DFT results

Formula; Symmetry; Case; Method; Result
SnO; #31; sheared by +2.25% between the [100] and [010] axes; r2SCAN+rVV10; "elastic strain energy 0.205 meV per atom; shear stress σs 0.150 GPa"
10H-SiC; #156; uniaxially strained by +1% along [0001], zero transverse strain; SevenNet-l3i5 (machine-learned potential); "elastic strain energy 1.458 meV per atom; uniaxial stress (+ tensile, − compressive) 4.413 GPa"
Ga5PAsSb3; R3m; +1.6% biaxial strain in the (10-10) plane; GGA-PBEsol; "elastic strain energy 4.481 meV per atom; mean in-plane stress σ∥ (positive = tensile) 1.736 GPa"
wurtz-stannite MgCu2SiSe4; -; uniaxially strained by +1.2% along [010]; MACE-MPA-0 (machine-learned potential); "elastic strain energy 0.522 meV per atom; uniaxial stress (+ tensile, − compressive) 0.623 GPa"
θ-Al2O3; -; uniaxially strained by -1% along [010]; r2SCAN+rVV10; "elastic strain energy 1.114 meV per atom; uniaxial stress (+ tensile, − compressive) -3.856 GPa"
YLu2F3Br6; #12; uniaxially strained by -1% along [001]; rVV10; "elastic strain energy 0.306 meV per atom; uniaxial stress (+ tensile, − compressive) -0.352 GPa"
ceria (CeO2); -; +0.5% equibiaxial strain in (111); LAK; "elastic strain energy 0.289 meV per atom; mean in-plane stress σ∥ (positive = tensile) 1.039 GPa"
MgCd2ZnSO3; #6; uniaxially strained by -0.8% along [010]; r²SCAN; "elastic strain energy 0.266 meV per atom; uniaxial stress (+ tensile, − compressive) -0.683 GPa"
CsYSnCl6; #149; (0001) plane strained biaxially by -2.25%, remaining dimensions unchanged; PET-OMAD-S (machine-learned potential); "elastic strain energy 4.913 meV per atom; mean in-plane stress σ∥ (positive = tensile) -1.011 GPa"
ordered Ga0.875Al0.125S; #156; uniaxially strained by +0.5% along [11-20]; r2SCAN+rVV10; "elastic strain energy 0.188 meV per atom; uniaxial stress (+ tensile, − compressive) 0.558 GPa"
In4BiSb3; P-43m; +1.6% uniaxial strain along [001]; MACE-MPA-0 (machine-learned potential); "elastic strain energy 0.754 meV per atom; uniaxial stress (+ tensile, − compressive) 0.424 GPa"
quaternary Heusler MnCoNiSn; -; (001) plane strained biaxially by +1%, remaining dimensions unchanged; MACE-MPA-0 (machine-learned potential); "elastic strain energy 2.683 meV per atom; mean in-plane stress σ∥ (positive = tensile) 3.053 GPa"
SrAl4O7; C2/c; +2% biaxial strain in the (001) plane, other dimensions held; CHGNet 0.3.0+D3(BJ) (machine-learned potential); "elastic strain energy 6.840 meV per atom; mean in-plane stress σ∥ (positive = tensile) 3.964 GPa"
ZrTiSnS6; #156; uniaxially strained by +2% along [11-20]; r2SCAN+D3(BJ); "elastic strain energy 3.489 meV per atom; uniaxial stress (+ tensile, − compressive) 2.536 GPa"
Cs2SeI4; I4/mmm; +1.2% biaxial strain in the (001) plane; CHGNet 0.3.0+D3(BJ) (machine-learned potential); "elastic strain energy 0.300 meV per atom; mean in-plane stress σ∥ (positive = tensile) 0.110 GPa"
NbAs; I41md; +1.8% shear strain between [100] and [001]; N12; "elastic strain energy 1.388 meV per atom; shear stress σs 1.596 GPa"
stannite-type Cu2CdSnSe4; -; uniaxially strained by +3% along [001]; PET-MAD-S 1.6 (machine-learned potential); "elastic strain energy 2.437 meV per atom; uniaxial stress (+ tensile, − compressive) 1.083 GPa"
HgZn2SeTe2; Imm2; +1% uniaxial strain along [010], other dimensions held; PET-MAD-S 1.6+D3(BJ) (machine-learned potential); "elastic strain energy 0.721 meV per atom; uniaxial stress (+ tensile, − compressive) 0.812 GPa"
BaYSe2F; #123; -2% equibiaxial strain in (001); GGA-PBEsol; "elastic strain energy 10.75 meV per atom; mean in-plane stress σ∥ (positive = tensile) -3.416 GPa"
HfW2O8; #164; +0.8% equibiaxial strain in (0001); r2SCAN+D3(BJ)-ATM+SOC; "elastic strain energy 0.782 meV per atom; mean in-plane stress σ∥ (positive = tensile) 0.972 GPa"
Sr4Ti3O10; #139; (001) plane strained biaxially by +1%, remaining dimensions unchanged; GGA-PBEsol; "elastic strain energy 2.937 meV per atom; mean in-plane stress σ∥ (positive = tensile) 3.679 GPa"
ZnPd2Cu; #225; -0.8% equibiaxial strain in (110); CHGNet 0.3.0 (machine-learned potential); "elastic strain energy 0.899 meV per atom; mean in-plane stress σ∥ (positive = tensile) -1.291 GPa"
Ni2B; #140; uniaxially strained by +2.4% along [001], zero transverse strain; PET-OMAD-S (machine-learned potential); "elastic strain energy 5.541 meV per atom; uniaxial stress (+ tensile, − compressive) 8.441 GPa"
ordered In0.5Al0.5P; #156; uniaxially strained by -0.75% along [0001]; r²SCAN; "elastic strain energy 0.609 meV per atom; uniaxial stress (+ tensile, − compressive) -1.120 GPa"